GaRh3O6 [P2/m, #10] by r2SCAN => elastic constant (C46) 12.8 GPa
Cs2MgSn3Se8 [P2_12_12_1, #19] by r2SCAN+rVV10 => mean Bader charge (Cs) 0.83 e, mean Bader charge (Mg) 1.64 e, mean Bader charge (Sn) 1.26 e, mean Bader charge (Se) -0.88 e
olivine-type Cd2GeO4 by r2SCAN => electrons per atom (filled shells, O 2p) 5.2, band centre from the valence band top (filled shells, O 2p) -2.33 eV
Sr5Mg3 [P4/mmm, #123] by r2SCAN => width of hyperbolic range 0.00 eV, mean interband ε2 from 800 to 2500 nm 21